Simulation summary

Calculations on NaYIn2Br6 (P21/c) with DFT (r2SCAN) yield a self-trapping energy of the hole polaron of 0.94 eV and a hole polaron level above the VBM of 2.15 eV.

Calculations on Cs2Sn2S3 (I213) with hybrid DFT (HSE06) yield a computed smallest direct gap of 1.64 eV.